Computed values

compound & space group & case & theory & result \\
\hline
MgCuZn2O4 & I-42m & at 2 GPa & PBEsol+DMFT & maximum long-time d-shell magnetic moment in the paramagnetic phase 0.945 μB; largest unscreened (instantaneous) d-shell local moment 0.976 μB \\
PdRh$_{3}$Ni$_{4}$As$_{2}$P$_{2}$ & Amm2, no. 38 & - & PBEsol+DMFT & maximum long-time d-shell magnetic moment in the paramagnetic phase 0.045 μB; largest unscreened (instantaneous) d-shell local moment 1.208 μB; mass enhancement m*/m 1.166 \\